According to DFT (PBEsol), trigonal Sr3SSe2 in P-3m1, No. 164 (-0.5% uniaxial strain along [1-100]) has an energy relative to the unstrained cell of 0.149 meV/atom and a uniaxial stress, positive in tension of -0.333 GPa.
According to optB88-vdW, trigonal Al7Ag2 in P-31m, No. 162 has a calculated band gap of 0.00 eV.
According to DFT-LDA, rhombohedral barium germanate (BaGeO3) in R-3, No. 148 (+1% biaxial strain in the (11-20) plane, other dimensions held) has a calculated band gap of 3.20 eV.
According to DFT (PBEsol), orthorhombic ordered Ta0.5Nb0.5P in Pmm2, No. 25 (+0.75% biaxial strain in the (010) plane) has a density of states within about 0.2 eV of the Fermi level of 0.110 states/eV per atom, an energy relative to the unstrained cell of 1.733 meV/atom and a mean in-plane stress, positive in tension of 2.447 GPa.
At the r2SCAN meta-GGA level, tetragonal ZnPtAgTa in I-4m2, No. 119 shows a lowest optical phonon at the zone centre (negative if imaginary) of 104.8 cm⁻¹.
According to HSE06 hybrid DFT, rhombohedral Zn2Mg2S3Te in R3m, No. 160 (-0.75% biaxial strain in the (0001) plane) has a lattice constant a of 4.004 Å, a lattice constant c of 40.41 Å, a density of 3.580 g/cm³, a mean distance to the nearest neighbour of 2.420 Å, a shortest distance from Zn to its first shell of neighbours of 2.344 Å and a longest distance from Zn to its first shell of neighbours of 2.421 Å.
At the HSE06 hybrid DFT level, rhombohedral CaB2HfO6 in R-3c, No. 167 shows a lowest optical phonon at the zone centre (negative if imaginary) of 49.91 cm⁻¹.
According to r2SCAN meta-GGA, trigonal Al2BP2As in P3m1, No. 156 (-1.5% biaxial strain in the (10-10) plane, other dimensions held) has a calculated band gap of 1.26 eV.
According to DFT (PBEsol), cubic IrScMgSi in F-43m, No. 216 has a volume of 15.2 Å³ per atom.
At the r2SCAN meta-GGA level, Li2HgSiSe2Te2 in Fmm2 (+2.4% shear strain between [010] and [100]) shows a lowest optical phonon at the zone centre (negative if imaginary) of 20.86 cm⁻¹.
According to HSE06 hybrid DFT, rhombohedral Al5GaN5As in R3, No. 146 has a calculated band gap of 2.82 eV.
According to DFT (PBEsol), BeCd3S4 in P-43m (remark: without LO-TO splitting) has a highest zone-center phonon of 475 cm⁻¹.
At the DFT (PBEsol) level, CaZn3O4 in P-43m shows a bulk modulus of 124 GPa.
According to r2SCAN meta-GGA, rhombohedral Sn2Ge2STe3 in R3m, No. 160 has a hole mass (harmonic mean over directions) of 0.330 m_e.
According to r2SCAN meta-GGA, cubic CrBa2SbO6 in Fm-3m, No. 225 (remark: doubtful) has a hole mass (harmonic mean over directions) of 2.692 m_e.
According to HSE06 hybrid DFT, tetragonal AlCu2Pd in P4/mmm, No. 123 (remark: doubtful: it includes the strain energy of another functional's geometry) has a formation energy of -0.48 eV per atom.